Relaxed structures from a DFT study of these cases, among others:
- MoO2Cl2 adsorbed on a full inhibitor layer of butanethiol (bound by BuSH → C4H9S* + ½ H2; 6.1 per nm²) on bare W(110)
- the reaction [C4H9S]* + MoO2Cl2 → Cl* + [C4H9S]MoO2Cl* at a full inhibitor layer of butanethiol (bound by BuSH → C4H9S* + ½ H2; 6.1 per nm²) on bare W(110)
- the reaction MoO2Cl2 → MoO2Cl* + Cl* at a full inhibitor layer of butanethiol (bound by BuSH → C4H9S* + ½ H2; 6.1 per nm²) on bare W(110)
- the reaction MoO2Cl2 → MoOCl2* + O* at a full inhibitor layer of butanethiol (bound by BuSH → C4H9S* + ½ H2; 6.1 per nm²) on bare W(110)
- MoO2Cl2 adsorbed on a full inhibitor layer of butanethiol (bound by BuSH → C4H9S* + ½ H2; 6.1 per nm²), less one molecule per cell, on bare W(110)
- the reaction MoO2Cl2 → MoOCl2* + O* at a full inhibitor layer of butanethiol (bound by BuSH → C4H9S* + ½ H2; 6.1 per nm²), less one molecule per cell, on bare W(110)
- the reaction MoO2Cl2 → MoO2Cl2* (between the inhibitors) at a full inhibitor layer of butanethiol (bound by BuSH → C4H9S* + ½ H2; 6.1 per nm²), less one molecule per cell, on bare W(110)
- the reaction MoO2Cl2 → MoO2Cl* + Cl* at a full inhibitor layer of butanethiol (bound by BuSH → C4H9S* + ½ H2; 6.1 per nm²), less one molecule per cell, on bare W(110)

They can include metastable forms and reference structures, such as a clean host or a free molecule. Learned potentials proposed many of the starting structures, and made any amorphous part.

A slab (C32Cl2H72MoO2S8W84), relaxed in r2SCAN+rVV10 with the first 42 atoms held:
201
Lattice="12.9382 0 0 -5.9863 11.47 0 0 0 30" pbc="T T F"
W 3.862 0.273 6
W 11.586 0.819 6
W 6.373 1.365 6
W 1.159 1.912 6
W 8.883 2.458 6
W 3.669 3.004 6
W -1.545 3.55 6
W 6.179 4.096 6
W 0.965 4.643 6
W 8.69 5.189 6
W 3.476 5.735 6
W -1.738 6.281 6
W 5.986 6.827 6
W 0.772 7.374 6
W 8.497 7.92 6
W 3.283 8.466 6
W -1.931 9.012 6
W 5.793 9.558 6
W 0.579 10.104 6
W -4.635 10.651 6
W 3.09 11.197 6
W 0 0 8.235
W 7.724 0.546 8.235
W 2.51 1.092 8.235
W 10.235 1.639 8.235
W 5.021 2.185 8.235
W -0.193 2.731 8.235
W 7.531 3.277 8.235
W 2.317 3.823 8.235
W 10.042 4.37 8.235
W 4.828 4.916 8.235
W -0.386 5.462 8.235
W 7.338 6.008 8.235
W 2.124 6.554 8.235
W -3.09 7.101 8.235
W 4.635 7.647 8.235
W -0.579 8.193 8.235
W 7.145 8.739 8.235
W 1.931 9.285 8.235
W -3.283 9.832 8.235
W 4.441 10.378 8.235
W -0.772 10.924 8.235
W 8.514 7.917 10.436
W 3.862 0.274 10.477
W 11.584 0.803 10.471
W 6.364 1.353 10.488
W 1.138 1.907 10.454
W 8.879 2.459 10.465
W 3.688 2.998 10.452
W -1.539 3.561 10.48
W 6.173 4.094 10.465
W 0.967 4.635 10.458
W 8.689 5.182 10.46
W 3.471 5.75 10.48
W -1.741 6.281 10.462
W 5.998 6.818 10.457
W 0.773 7.362 10.504
W 3.295 8.468 10.502
W -1.916 9.035 10.49
W 5.802 9.562 10.473
W 0.581 10.1 10.45
W -4.621 10.629 10.493
W 3.071 11.195 10.461
W 7.7 0.561 12.618
W 2.549 1.173 12.588
W 10.182 1.657 12.615
W 2.311 3.795 12.603
W 10.042 4.375 12.634
W -3.101 7.09 12.602
W -0.626 8.203 12.628
W 7.174 8.664 12.627
W 12.925 0.006 12.736
W 5.041 2.254 12.73
W -0.173 2.716 12.686
W 7.526 3.28 12.65
W 4.858 4.937 12.659
W 7.327 6.009 12.669
W 2.103 6.512 12.678
W 4.648 7.676 12.704
W 1.864 9.27 12.683
W -0.791 10.925 12.747
W -0.403 5.434 12.753
W -3.327 9.83 12.775
W 4.395 10.453 12.753
O -5.131 10.037 14.052
S -2.461 11.445 14.437
S 9.174 2.942 14.466
S 1.304 4.832 14.52
S -1.578 6.721 14.471
S 0.946 10.614 14.513
Cl 2.961 7.842 14.555
S -0.602 1.409 14.688
Mo 5.85 9.465 14.662
O 4.235 10.473 14.699
S 4.642 3.626 14.753
S 6.966 7.246 14.817
H 0.309 7.862 15.532
H 8.749 0.355 15.552
H 6.882 3.917 15.7
H -1.989 3.973 15.741
H 9.193 7.011 15.756
C -0.741 7.746 15.812
H -1.215 8.726 15.782
C 7.765 0.067 15.918
H 1.44 1.999 15.871
C 9.877 3.874 15.937
H 9.414 4.863 15.907
H 3.103 5.573 15.911
H 1.031 0.267 15.985
H 7.156 0.954 16.107
C 0.636 1.283 16.056
C 5.868 4.062 16.08
C 2.043 5.443 16.136
C 8.285 7.503 16.104
H -4.475 8.581 16.148
C 4.007 0.336 16.203
H 5.094 0.405 16.167
H 5.721 5.134 16.238
H 1.6 6.417 16.338
H 3.602 1.336 16.365
H 2.449 9.705 16.778
H -0.552 5.996 17.035
H 2.278 3.521 17.06
C -0.929 7.02 17.129
Cl 5.879 9.662 17.119
H -2.086 9.824 17.056
C 1.883 10.589 17.094
H 10.054 2.141 17.177
C 9.592 3.13 17.223
H 11.916 0.905 17.338
H 5.982 2.265 17.277
H 8.514 2.96 17.319
C 1.843 4.497 17.295
H -2 6.923 17.334
H -3.536 10.777 17.277
C -2.446 10.835 17.264
C -0.097 1.489 17.369
C 5.593 3.287 17.362
C 7.788 6.957 17.435
H 0.884 10.245 17.39
H -0.383 2.541 17.474
H 4.509 3.184 17.502
H 0.776 4.332 17.482
H 7.971 5.879 17.476
H 6.705 7.095 17.502
H 9.58 0.06 17.972
H 0.832 7.792 18.101
C -0.242 7.712 18.302
C 2.593 11.218 18.287
C 10.108 3.885 18.446
H -1.744 4.01 18.356
H 3.575 5.193 18.364
H -0.602 8.742 18.382
H -5.072 11.434 18.447
H 7.25 4.107 18.472
H 9.692 4.899 18.457
H 8.218 8.723 18.546
H 8.045 0.652 18.604
C 0.707 1.03 18.576
H 1.673 1.546 18.6
C 6.178 3.945 18.608
C 2.503 5.069 18.551
H -3.432 7.533 18.618
C 8.418 7.651 18.636
C -1.919 11.296 18.627
H -0.823 11.258 18.617
H 5.746 4.945 18.727
H 2.114 6.074 18.74
H 3.81 0.881 18.769
H 3.313 9.374 19.146
C 2.713 10.238 19.446
H -0.143 5.939 19.546
H 2.697 3.198 19.632
C -0.481 6.976 19.613
H 10.158 2.152 19.744
H -2.218 9.423 19.693
H 6.401 2.131 19.779
C 9.777 3.174 19.751
C 2.284 4.198 19.779
H 1.729 9.88 19.764
C -2.455 10.484 19.799
H 11.997 0.622 19.904
C -0.03 1.226 19.891
C 5.943 3.121 19.866
H 8.698 3.121 19.905
H -1.545 6.955 19.865
H -3.541 10.569 19.872
H -0.321 2.27 20.036
H 4.877 2.975 20.047
H 1.219 4.079 19.992
C 7.865 7.134 19.956
H 6.783 7.288 20.001
H 8.054 6.063 20.074
H 3.197 10.697 20.309
H 0.051 7.448 20.442
H 10.212 3.689 20.61
H 0.582 0.929 20.745
H 6.365 3.608 20.748
H 2.757 4.629 20.663
H -2.026 10.829 20.741
H 8.313 7.648 20.809

A slab (C32Cl2H72MoO2S8W84), relaxed in r2SCAN+rVV10 with the first 42 atoms held:
201
Lattice="12.9382 0 0 -5.9863 11.47 0 0 0 30" pbc="T T F"
W 3.862 0.273 6
W 11.586 0.819 6
W 6.373 1.365 6
W 1.159 1.912 6
W 8.883 2.458 6
W 3.669 3.004 6
W -1.545 3.55 6
W 6.179 4.096 6
W 0.965 4.643 6
W 8.69 5.189 6
W 3.476 5.735 6
W -1.738 6.281 6
W 5.986 6.827 6
W 0.772 7.374 6
W 8.497 7.92 6
W 3.283 8.466 6
W -1.931 9.012 6
W 5.793 9.558 6
W 0.579 10.104 6
W -4.635 10.651 6
W 3.09 11.197 6
W 0 0 8.235
W 7.724 0.546 8.235
W 2.51 1.092 8.235
W 10.235 1.639 8.235
W 5.021 2.185 8.235
W -0.193 2.731 8.235
W 7.531 3.277 8.235
W 2.317 3.823 8.235
W 10.042 4.37 8.235
W 4.828 4.916 8.235
W -0.386 5.462 8.235
W 7.338 6.008 8.235
W 2.124 6.554 8.235
W -3.09 7.101 8.235
W 4.635 7.647 8.235
W -0.579 8.193 8.235
W 7.145 8.739 8.235
W 1.931 9.285 8.235
W -3.283 9.832 8.235
W 4.441 10.378 8.235
W -0.772 10.924 8.235
W 5.999 6.802 10.438
W 3.86 0.257 10.466
W 11.592 0.814 10.502
W 6.373 1.358 10.455
W 1.156 1.903 10.469
W 8.878 2.463 10.459
W 3.69 2.986 10.456
W -1.555 3.543 10.502
W 6.169 4.091 10.451
W 0.97 4.638 10.49
W 8.685 5.188 10.464
W 3.467 5.713 10.476
W -1.754 6.287 10.465
W 0.753 7.357 10.514
W 8.488 7.929 10.455
W 3.249 8.47 10.464
W -1.936 9.006 10.458
W 5.784 9.561 10.469
W 0.574 10.088 10.495
W -4.634 10.631 10.472
W 3.105 11.22 10.483
W 4.62 7.612 12.51
W 7.743 0.597 12.597
W 7.486 3.285 12.635
W 2.312 3.681 12.612
W 9.985 4.38 12.639
W 7.292 6.011 12.639
W -3.1 7.112 12.621
W -0.762 10.898 12.64
W 6.921 11.421 12.63
W 2.542 1.055 12.666
W 5.021 2.197 12.661
W -0.152 2.756 12.683
W 4.807 4.897 12.74
W -0.524 5.39 12.713
W -0.58 8.145 12.713
W 7.13 8.778 12.701
W 1.907 9.328 12.724
W -3.282 9.821 12.69
W 10.209 1.656 12.792
W 2.093 6.462 12.762
W 4.38 10.326 12.772
O 1.162 7.902 13.904
O 3.883 6.467 14.005
S 12.082 1.329 14.449
S 1.161 4.773 14.427
S 8.996 2.977 14.523
S -1.625 6.81 14.544
S 0.86 10.813 14.47
S 4.454 3.448 14.713
S 6.876 7.366 14.688
S -3.713 11.162 14.726
Mo 4.763 8.452 14.801
Cl 4.194 10.652 15.312
H 6.623 3.937 15.736
H 10.701 4.243 15.739
H -3.96 7.597 15.807
H -0.065 8.153 15.837
H -1.504 11.092 15.77
H 8.135 0.79 15.903
C 9.647 4.032 15.939
H 9.088 4.97 15.876
H 2.807 5.59 15.913
H -1.732 8.768 15.944
C 3.531 0.081 16.043
C 7.194 0.26 16.049
H 3.655 1.167 16.031
H 0.791 1.902 16.029
C 5.588 4.106 16.044
C -1.106 7.874 16.008
H 6.385 0.992 16.12
C -0.291 1.803 16.147
H 5.399 5.184 16.062
C 1.74 5.437 16.075
C 7.96 7.872 16.096
H 7.894 8.964 16.115
H 1.269 6.416 16.163
H -0.721 2.789 16.329
Cl 3.866 7.837 16.982
H 1.937 9.937 16.979
H 6.726 11.298 16.981
H 1.928 3.549 17.072
H 11.189 0.643 17.223
C 12.27 0.802 17.217
H 9.934 2.322 17.202
C 9.421 3.289 17.241
C 1.461 4.526 17.246
H -0.773 6.146 17.233
C 1.269 10.772 17.219
H 8.355 3.058 17.346
H 0.385 4.343 17.348
C -1.306 7.101 17.294
H 5.579 2.432 17.407
C 5.251 3.477 17.385
H 7.768 6.185 17.413
H -2.364 6.844 17.412
C 7.506 7.248 17.401
H -2.929 9.97 17.429
H 0.278 10.34 17.393
C -2.98 11.064 17.385
H 4.161 3.454 17.507
H 6.415 7.3 17.47
H -4.044 11.311 17.468
H 8.78 0.351 18.298
H -1.962 4.264 18.367
H 6.944 4.304 18.433
H 0.259 8.066 18.405
H 4.818 0.009 18.487
H 3.628 1.288 18.549
C 9.901 4.069 18.461
C 1.993 5.126 18.546
H 9.422 5.054 18.476
H 3.069 5.294 18.452
C -0.813 7.87 18.516
H -1.296 8.853 18.545
C 1.774 11.462 18.482
C 3.743 0.198 18.578
C -0.231 1.272 18.6
H 0.856 1.411 18.622
C 5.859 4.232 18.563
H 5.488 5.263 18.553
H -3.744 7.952 18.56
C 8.1 7.954 18.616
H 7.803 9.009 18.584
H 7.156 0.885 18.688
H 1.557 6.12 18.69
H -0.662 2.26 18.795
H 2.364 9.641 19.489
H 6.738 10.783 19.533
H 2.145 3.253 19.635
H 11.193 0.163 19.684
C 12.278 0.298 19.689
C 1.763 10.533 19.688
H 10.094 2.356 19.779
C 9.615 3.337 19.765
C 1.694 4.243 19.75
H -0.596 6.147 19.815
C -1.079 7.127 19.819
H 5.927 2.55 19.935
H 8.541 3.179 19.895
C 5.546 3.575 19.9
H 0.618 4.094 19.877
C 7.646 7.33 19.928
H 0.745 10.206 19.919
C -2.75 11.134 19.912
H 7.957 6.284 19.996
H -2.15 6.965 19.97
H 6.556 7.354 20.01
H -2.624 10.05 19.979
H -3.815 11.345 20.04
H 4.468 3.529 20.07
H 9.978 3.901 20.627
H 2.165 11.023 20.577
H 12.571 0.648 20.681
H 5.991 4.127 20.731
H 2.081 4.682 20.672
H -0.698 7.682 20.679
H 3.77 0.115 20.751
H 8.061 7.859 20.788

A slab (C32Cl2H72MoO2S8W84, net moment 1 μB), relaxed in r2SCAN+rVV10 with the first 42 atoms held:
201
Lattice="12.9382 0 0 -5.9863 11.47 0 0 0 30" pbc="T T F"
W 3.862 0.273 6
W 11.586 0.819 6
W 6.373 1.365 6
W 1.159 1.912 6
W 8.883 2.458 6
W 3.669 3.004 6
W -1.545 3.55 6
W 6.179 4.096 6
W 0.965 4.643 6
W 8.69 5.189 6
W 3.476 5.735 6
W -1.738 6.281 6
W 5.986 6.827 6
W 0.772 7.374 6
W 8.497 7.92 6
W 3.283 8.466 6
W -1.931 9.012 6
W 5.793 9.558 6
W 0.579 10.104 6
W -4.635 10.651 6
W 3.09 11.197 6
W 0 0 8.235
W 7.724 0.546 8.235
W 2.51 1.092 8.235
W 10.235 1.639 8.235
W 5.021 2.185 8.235
W -0.193 2.731 8.235
W 7.531 3.277 8.235
W 2.317 3.823 8.235
W 10.042 4.37 8.235
W 4.828 4.916 8.235
W -0.386 5.462 8.235
W 7.338 6.008 8.235
W 2.124 6.554 8.235
W -3.09 7.101 8.235
W 4.635 7.647 8.235
W -0.579 8.193 8.235
W 7.145 8.739 8.235
W 1.931 9.285 8.235
W -3.283 9.832 8.235
W 4.441 10.378 8.235
W -0.772 10.924 8.235
W 6 6.802 10.437
W 3.86 0.258 10.466
W 11.59 0.813 10.501
W 6.373 1.358 10.454
W 1.156 1.903 10.468
W 8.878 2.462 10.46
W 3.691 2.987 10.455
W -1.555 3.542 10.503
W 6.17 4.092 10.453
W 0.97 4.638 10.488
W 8.684 5.188 10.465
W 3.467 5.714 10.474
W -1.754 6.287 10.465
W 0.752 7.356 10.513
W 8.488 7.931 10.456
W 3.249 8.467 10.464
W -1.936 9.005 10.458
W 5.782 9.563 10.47
W 0.572 10.09 10.493
W -4.632 10.631 10.47
W 3.107 11.218 10.486
W 4.629 7.609 12.513
W 7.741 0.598 12.599
W 7.487 3.286 12.635
W 2.313 3.686 12.609
W 9.988 4.379 12.64
W 7.297 6.011 12.643
W -3.102 7.111 12.622
W -0.764 10.9 12.639
W 6.928 11.419 12.625
W 2.543 1.059 12.667
W 5.021 2.198 12.663
W -0.153 2.756 12.68
W 4.806 4.901 12.738
W -0.522 5.391 12.712
W -0.583 8.147 12.712
W 7.135 8.773 12.694
W 1.9 9.332 12.714
W -3.28 9.825 12.691
W 10.204 1.647 12.792
W 2.09 6.465 12.76
W 4.371 10.313 12.775
O 1.165 7.908 13.903
O 3.88 6.487 14.021
S 12.077 1.318 14.439
S 1.163 4.767 14.429
S 9 2.977 14.522
S -1.624 6.811 14.545
S 0.86 10.813 14.469
S 4.47 3.453 14.718
S 6.908 7.393 14.696
S -3.711 11.163 14.727
Mo 4.756 8.392 14.855
Cl 4.209 10.612 15.332
H 6.65 3.915 15.734
H 10.705 4.248 15.736
H -3.937 7.63 15.823
H -0.057 8.147 15.836
H -1.501 11.09 15.766
H 8.149 0.778 15.9
C 9.652 4.033 15.938
H 9.09 4.969 15.877
H 2.813 5.569 15.917
H -1.721 8.767 15.95
C 3.536 0.081 16.041
C 7.204 0.257 16.048
H 3.662 1.167 16.026
H 0.784 1.9 16.016
C 5.618 4.096 16.044
C -1.098 7.871 16.011
H 6.402 0.996 16.121
C -0.298 1.798 16.135
H 5.442 5.176 16.063
C 1.745 5.423 16.078
C 7.982 7.896 16.113
H 7.908 8.987 16.139
H 1.28 6.405 16.173
H -0.731 2.783 16.316
Cl 3.864 7.784 17.027
H 1.934 9.93 16.978
H 6.73 11.295 16.975
H 1.932 3.532 17.07
H 11.191 0.636 17.221
C 12.271 0.799 17.209
H 9.945 2.321 17.199
C 9.43 3.288 17.239
C 1.465 4.508 17.247
H -0.763 6.14 17.232
C 1.272 10.769 17.218
H 8.365 3.054 17.346
H 0.389 4.326 17.349
C -1.295 7.096 17.296
H 5.599 2.428 17.415
C 5.274 3.475 17.387
H 7.796 6.197 17.417
H -2.354 6.84 17.415
C 7.53 7.26 17.412
H -2.918 9.974 17.433
H 0.278 10.343 17.392
C -2.971 11.068 17.386
H 4.184 3.454 17.506
H 6.439 7.306 17.482
H -4.036 11.313 17.471
H 8.789 0.34 18.297
H -1.953 4.262 18.367
H 6.964 4.305 18.438
H 0.272 8.059 18.404
H 4.829 0.02 18.482
H 3.638 1.297 18.541
C 9.91 4.066 18.461
H 9.43 5.051 18.478
H 3.074 5.271 18.457
C -0.8 7.863 18.518
C 1.782 11.455 18.482
C 3.754 0.208 18.575
C -0.226 1.275 18.589
H 0.86 1.419 18.607
C 5.879 4.233 18.565
C 1.997 5.103 18.55
H 5.506 5.263 18.551
H -3.724 7.954 18.584
C 8.12 7.958 18.634
H -1.283 8.846 18.551
H 7.825 9.013 18.606
H 7.168 0.88 18.689
H 1.563 6.097 18.698
H -0.661 2.262 18.783
H 2.365 9.631 19.486
H 6.759 10.79 19.53
H 2.152 3.228 19.635
H 11.208 0.158 19.681
C 12.292 0.302 19.683
C 1.768 10.525 19.687
H 10.103 2.349 19.775
C 9.625 3.332 19.764
C 1.699 4.217 19.752
H -0.578 6.137 19.813
C -1.062 7.117 19.82
H 5.944 2.553 19.94
H 8.551 3.174 19.896
C 5.563 3.578 19.902
H 0.623 4.065 19.877
C 7.657 7.327 19.94
H 0.749 10.202 19.919
C -2.735 11.15 19.912
H 7.966 6.279 20.004
H -2.132 6.954 19.974
H 6.567 7.352 20.015
H -2.607 10.066 19.984
H -3.799 11.36 20.042
H 4.484 3.532 20.069
H 9.991 3.893 20.626
H 2.173 11.013 20.576
H 3.787 0.135 20.748
H 12.584 0.658 20.673
H 6.005 4.131 20.734
H 2.085 4.654 20.674
H -0.679 7.67 20.68
H 8.069 7.85 20.806

A slab (C32Cl2H72MoO2S8W84), relaxed in r2SCAN+rVV10 with the first 42 atoms held:
201
Lattice="12.9382 0 0 -5.9863 11.47 0 0 0 30" pbc="T T F"
W 3.862 0.273 6
W 11.586 0.819 6
W 6.373 1.365 6
W 1.159 1.912 6
W 8.883 2.458 6
W 3.669 3.004 6
W -1.545 3.55 6
W 6.179 4.096 6
W 0.965 4.643 6
W 8.69 5.189 6
W 3.476 5.735 6
W -1.738 6.281 6
W 5.986 6.827 6
W 0.772 7.374 6
W 8.497 7.92 6
W 3.283 8.466 6
W -1.931 9.012 6
W 5.793 9.558 6
W 0.579 10.104 6
W -4.635 10.651 6
W 3.09 11.197 6
W 0 0 8.235
W 7.724 0.546 8.235
W 2.51 1.092 8.235
W 10.235 1.639 8.235
W 5.021 2.185 8.235
W -0.193 2.731 8.235
W 7.531 3.277 8.235
W 2.317 3.823 8.235
W 10.042 4.37 8.235
W 4.828 4.916 8.235
W -0.386 5.462 8.235
W 7.338 6.008 8.235
W 2.124 6.554 8.235
W -3.09 7.101 8.235
W 4.635 7.647 8.235
W -0.579 8.193 8.235
W 7.145 8.739 8.235
W 1.931 9.285 8.235
W -3.283 9.832 8.235
W 4.441 10.378 8.235
W -0.772 10.924 8.235
W 6.369 1.356 10.449
W 8.856 2.477 10.425
W 6.157 4.106 10.433
W 8.489 7.925 10.433
W -4.62 10.635 10.442
W 3.856 0.269 10.455
W 11.581 0.816 10.487
W 1.152 1.91 10.521
W 3.674 2.992 10.454
W -1.541 3.564 10.53
W 0.968 4.641 10.509
W 8.694 5.179 10.466
W 3.455 5.712 10.481
W -1.743 6.292 10.482
W 5.982 6.824 10.463
W 0.769 7.372 10.5
W 3.296 8.456 10.452
W -1.921 8.997 10.453
W 5.797 9.579 10.498
W 0.558 10.104 10.468
W 3.107 11.209 10.457
W 2.557 1.056 12.626
W 10.133 1.638 12.557
W 5.011 2.176 12.627
W 7.511 3.273 12.611
W 4.825 4.908 12.616
W 7.316 5.97 12.619
W -3.076 7.1 12.609
W 4.674 7.601 12.613
W 7.196 8.689 12.628
W 1.974 9.315 12.557
W -3.24 9.76 12.627
W -0.75 10.937 12.649
W 7.712 0.56 12.664
W -0.248 2.616 12.746
W -0.406 5.457 12.716
W -5.861 11.324 12.731
W 2.32 3.77 12.756
W 9.938 4.352 12.797
W 2.18 6.612 12.823
W -0.55 8.209 12.832
W 4.464 10.396 12.768
S 11.576 0.908 14.291
S 0.638 4.101 14.437
S 4.068 3.506 14.512
S -2.127 5.917 14.486
S 6.301 7.271 14.463
S -4.129 11.041 14.511
S 8.749 3.037 14.654
S 0.748 10.959 14.658
O 2.293 6.705 14.78
O -0.405 8.238 14.836
Mo 1.422 8.367 14.872
Cl 3.763 9.507 15.034
H -2.685 7.887 15.699
H 6.476 9.351 15.685
H 3.537 0.676 15.845
H 5.869 1.421 15.8
H 5.522 4.981 15.774
H 7.959 5.029 15.79
H 2.004 1.566 15.884
H 3.83 5.489 15.854
C 6.851 8.35 15.903
H 7.942 8.367 15.87
C 2.457 0.575 15.977
C 4.505 4.634 15.95
C 6.564 0.635 16.11
C 11.649 1.268 16.098
H 11.308 2.303 16.14
C 8.056 3.984 16.096
C -2.641 6.856 16.052
H 7.554 1.081 16.243
H 7.052 3.572 16.221
C 0.941 4.652 16.191
H 0.57 5.675 16.196
H 9.288 6.485 16.242
H -0.225 1.227 16.327
H 2.023 4.703 16.256
H 9.778 0.428 16.734
H 5.137 10.796 16.867
C 10.837 0.371 17.002
H -0.725 7.066 16.991
H -0.74 3.814 17.246
H 9.886 4.179 17.203
C -1.73 6.727 17.25
H 5.208 7.761 17.153
C 6.303 7.787 17.197
H -0.874 10.973 17.232
H 0.693 2.799 17.265
H 5.144 3.129 17.342
H 3.413 3.36 17.308
C 0.352 3.836 17.313
C 4.368 3.899 17.27
H 6.639 6.748 17.299
H -3.434 10.335 17.256
H -4.985 11.14 17.277
C -3.904 11.325 17.257
C 0.155 11.339 17.346
C 8.875 3.784 17.352
Cl 1.814 8.182 17.373
H 0.779 10.446 17.441
H 8.986 2.709 17.539
H -1.663 5.688 17.583
H -2.307 8.631 18.052
H 6.395 9.615 18.325
H 5.406 5.405 18.397
H 8.08 5.506 18.366
H 3.674 5.602 18.386
C -2.242 7.594 18.402
C 6.755 8.584 18.416
H 7.849 8.648 18.427
C 2.494 0.615 18.514
H 3.571 0.8 18.488
C 11.037 0.763 18.464
H 2.02 1.603 18.516
C 4.468 4.85 18.46
C 6.271 0.688 18.627
H 5.574 1.532 18.616
H 10.808 1.826 18.599
C 8.228 4.439 18.568
H 12.097 0.651 18.725
H 7.274 1.132 18.666
H 7.229 4.012 18.704
C 0.772 4.441 18.653
H 1.862 4.411 18.723
H 0.508 5.502 18.671
H -3.26 7.29 18.673
H 9.116 0.043 19.159
H 4.412 10.326 19.28
H -0.32 7.848 19.359
C 4.189 11.389 19.393
C -1.331 7.531 19.622
H 10.017 4.752 19.745
H 5.165 7.894 19.719
C 6.255 7.98 19.722
H -0.932 3.748 19.805
C 0.159 3.715 19.841
C 4.401 4.125 19.798
C 9.041 4.271 19.842
H -3.392 10.346 19.807
H -0.944 10.853 19.844
C -3.861 11.334 19.787
H 0.45 2.661 19.86
H 3.5 3.51 19.878
H 5.259 3.46 19.931
H 6.665 6.977 19.871
H 0.776 10.489 19.912
H -4.942 11.183 19.857
C 0.051 11.305 19.867
H -1.276 6.514 20.019
H 9.21 3.213 20.066
H 10.326 0.19 20.44
H -1.697 8.178 20.422
H 4.397 4.832 20.631
H 6.545 8.589 20.581
H 2.448 0.406 20.678
H 8.537 4.718 20.701
H 6.118 0.421 20.785
H 0.476 4.165 20.784

A slab (C28ClH63S7W84), relaxed in r2SCAN+rVV10 with the first 42 atoms held:
183
Lattice="12.9382 0 0 -5.9863 11.47 0 0 0 30" pbc="T T F"
W 3.862 0.273 6
W 11.586 0.819 6
W 6.373 1.365 6
W 1.159 1.912 6
W 8.883 2.458 6
W 3.669 3.004 6
W -1.545 3.55 6
W 6.179 4.096 6
W 0.965 4.643 6
W 8.69 5.189 6
W 3.476 5.735 6
W -1.738 6.281 6
W 5.986 6.827 6
W 0.772 7.374 6
W 8.497 7.92 6
W 3.283 8.466 6
W -1.931 9.012 6
W 5.793 9.558 6
W 0.579 10.104 6
W -4.635 10.651 6
W 3.09 11.197 6
W 0 0 8.235
W 7.724 0.546 8.235
W 2.51 1.092 8.235
W 10.235 1.639 8.235
W 5.021 2.185 8.235
W -0.193 2.731 8.235
W 7.531 3.277 8.235
W 2.317 3.823 8.235
W 10.042 4.37 8.235
W 4.828 4.916 8.235
W -0.386 5.462 8.235
W 7.338 6.008 8.235
W 2.124 6.554 8.235
W -3.09 7.101 8.235
W 4.635 7.647 8.235
W -0.579 8.193 8.235
W 7.145 8.739 8.235
W 1.931 9.285 8.235
W -3.283 9.832 8.235
W 4.441 10.378 8.235
W -0.772 10.924 8.235
W 3.874 0.27 10.471
W 11.586 0.819 10.471
W 6.387 1.37 10.454
W 1.168 1.903 10.51
W 8.862 2.473 10.456
W 3.672 2.991 10.46
W -1.542 3.55 10.462
W 6.175 4.093 10.479
W 0.956 4.638 10.483
W 8.688 5.186 10.47
W 3.473 5.717 10.492
W -1.755 6.283 10.464
W 5.98 6.82 10.473
W 0.774 7.373 10.471
W 8.485 7.916 10.464
W 3.268 8.47 10.462
W -1.928 8.994 10.455
W 5.796 9.564 10.49
W 0.579 10.101 10.472
W -4.631 10.64 10.464
W 3.09 11.203 10.477
W 7.763 0.556 12.648
W 10.233 1.636 12.581
W 5.038 2.136 12.642
W 4.847 4.88 12.638
W -0.419 5.407 12.621
W 7.333 6.015 12.644
W 7.132 8.722 12.645
W -3.309 9.815 12.616
W -0.772 10.926 12.595
W 2.516 1.075 12.651
W -0.181 2.758 12.683
W 7.575 3.269 12.705
W 10.054 4.4 12.681
W 2.171 6.633 12.656
W -3.081 7.106 12.681
W 4.614 7.609 12.665
W -0.569 8.245 12.663
W 1.872 9.235 12.679
W 4.407 10.35 12.658
W 2.322 3.769 12.788
W 6.903 11.424 12.775
S 11.773 1.433 14.408
S 1.243 5.305 14.382
S 4.068 3.338 14.511
S 6.221 7.299 14.483
S -4.268 11.042 14.504
Cl 2.631 10.527 14.632
S -1.686 7.398 14.702
S 8.922 3.644 14.767
H 8.718 5.989 15.351
H -1.848 9.723 15.387
H 6.478 9.389 15.674
H 1.892 1.606 15.807
H 5.834 4.344 15.758
H 3.38 0.645 15.88
C 4.761 4.327 15.942
C 8.575 5.062 15.914
H 4.377 5.347 15.863
C -1.913 8.774 15.926
C 2.291 0.599 15.964
C 6.702 8.357 15.956
H 7.784 8.243 16.063
C 11.626 1.675 16.234
H 7.527 4.999 16.211
C 1.374 5.611 16.193
H 11.285 2.708 16.327
H 0.953 6.61 16.318
H -2.92 8.672 16.342
H 9.661 0.879 16.354
H 2.44 5.642 16.424
H 0.139 8.748 16.519
H 4.932 11.143 16.569
H -0.308 1.582 16.652
H -0.42 4.57 16.666
C 10.633 0.702 16.824
H 1.02 3.573 16.752
H -2.423 5.145 16.818
C 0.626 4.568 16.989
H 4.867 8.017 17.011
C -0.846 8.655 16.995
C 9.473 5.029 17.136
H 4.831 2.628 17.238
C 4.405 3.639 17.244
C 5.945 7.912 17.189
H 3.318 3.511 17.31
H -3.782 10.417 17.331
H -5.251 11.361 17.273
C -4.158 11.443 17.265
H 6.129 6.846 17.363
H -0.888 7.652 17.439
H 9.392 4.056 17.639
H 9.203 7.107 17.595
H -0.883 10.698 17.662
C 9.112 6.147 18.114
C -0.971 9.697 18.101
C 10.496 0.838 18.336
H 6.089 9.76 18.285
H 8.451 0.146 18.434
H 1.968 1.807 18.379
H 5.979 4.565 18.383
H 8.056 6.052 18.391
C 6.342 8.704 18.432
C 2.295 0.766 18.48
H 3.389 0.797 18.492
C 4.899 4.396 18.472
C 0.707 4.819 18.491
H 4.436 5.389 18.495
H -1.972 9.639 18.545
H 10.249 1.875 18.588
H 7.432 8.667 18.551
H 3.658 10.335 18.617
H 0.369 5.84 18.701
H 11.459 0.628 18.819
H 1.755 4.777 18.812
H 1.087 9.539 18.761
C 3.434 11.374 18.875
H -1.173 3.862 18.971
H 0.221 2.8 19.13
H -1.914 6.285 19.127
C 0.081 9.505 19.185
C -0.128 3.824 19.286
C -2.972 6.167 19.373
H 4.583 8.189 19.593
C 5.671 8.179 19.694
H -0.041 8.533 19.673
H 0.684 0.173 19.807
C 1.777 0.184 19.788
H 5.097 2.678 19.78
C 4.601 3.652 19.767
H 3.528 3.473 19.878
H 9.86 5.238 19.938
H 5.974 7.147 19.893
H -3.87 10.623 19.919
H -3.254 6.992 20.032
H 0.016 10.275 19.957
H 3.339 11.438 19.961
H -0.092 4.03 20.357
H 2.121 0.762 20.648
H 4.939 4.212 20.641
H 5.931 8.779 20.568
